{"formula": "Ti3Ni", "sg": "Imm2", "xc": "r²SCAN+SOC", "near-Fermi-level density of states (DOS, window half-width ≈ 0.4 eV) [states/eV per atom]": 1.091}